* amorphous 1:4:1 indium-gallium-zinc oxide, O atom (bonded to 2 In and 1 Ga at 1.82 to 2.48 Å), defect-free quenched configuration #7: HSE06 on r2SCAN geometries (remark: such values missed their lab check; a learned potential made the glass; the sign means little, as η is near 1) ¹⁷O quadrupolar coupling constant C_Q 4.87 MHz
* amorphous Ga-Zn mixed oxide with a molar Ga-to-Zn ratio of 1:1, O atom (bonded to 1 Ga and 3 Zn at 1.84 to 2.11 Å) (the higher in coupling of 2 such), defect-free quenched configuration #7: HSE06 on r2SCAN geometries (remark: such values missed their lab check; a learned potential made the glass) ¹⁷O quadrupolar coupling constant C_Q 2.74 MHz